Calculated properties

Task: estimate the PET-MAD-S 1.6 (machine-learned potential) result for Cd4MgHgSe4Te2 (#25) (superlattice with 1/1 periodicity).
Answer: shear modulus (VRH average) 15.24 GPa, Young's modulus (Voigt–Reuss–Hill average) 40.93 GPa, isotropic Poisson ratio (VRH) 0.343, aggregate compressional wave velocity VP 3.368 km/s, transverse sound velocity vt of the polycrystalline aggregate 1.646 km/s and Debye temperature from elastic wave velocities 175.9 K

Q: What does MS0 give for Ir3NiAu (#10) (superlattice with 1/1 periodicity) (remark: doubtful: it includes the strain energy of another functional's geometry)?
A: The E_form is 0.16 eV/atom.

Q: What does LDA give for RbAlS2 (#40)?
A: The calculated band gap Eg is 2.85 eV.

Q: What does PET-OMat-S (machine-learned potential) give for Hf2Fe7 (#12)?
A: The shear modulus (VRH average) is 54.93 GPa, the Young's modulus (Voigt–Reuss–Hill average) is 146.5 GPa, the highest Gamma-point phonon wavenumber of the calculated cell is 362.0 cm^-1, the isotropic Poisson ratio (VRH) is 0.334, the aggregate compressional wave velocity VP is 4.597 km/s and the transverse sound velocity vt of the polycrystalline aggregate is 2.297 km/s.

Task: estimate the r2SCAN result for RhZn2Ga (#11).
Answer: lattice parameter a 5.201 Å, b lattice parameter 4.136 Å, unit cell dimension c 5.309 Å, density 8.959 g/cm^3, average nearest-neighbor distance ⟨dNN⟩ 2.498 Å and β angle of the conventional unit cell 99.97 °

Task: estimate the PBEsol result for Cu3Sn (I4/mmm).
Answer: E_form 0.02 eV/atom
When Cu3Sn (ε) is measured, the formation enthalpy is -30 kJ/mol.

Task: estimate the PET-OMat-S (machine-learned potential) result for W2B3 (#63).
Answer: cell volume per atom 9.5 Å³/atom

Task: estimate the PBEsol result for Zr2PdAuGa2 (#187) (superlattice with 1/1 periodicity).
Answer: B0 142 GPa